At the r2SCAN+rVV10 level, CsPbPuI6 [P312] shows a Pu spin moment magnitude (with SOC) of 4.76 μ_B and a total spin moment M_spin with spin–orbit coupling (SOC) of 4.87 μB per formula unit.

According to HSE06 hybrid DFT, CsLiMnTe2 [I-4m2] has a computed energy band gap of 2.77 eV.